crystal, case, functional, remark, "solute binding energy at the most stable site relative to a substitutional site in bulk RuAl, negative if bound [eV]"
Zn substituting for Ru at the Σ5 (310)[001] symmetric tilt grain boundary in CsCl-type RuAl, one solute atom per 0.84 nm², GGA-PBEsol, not checked against measurements, -0.59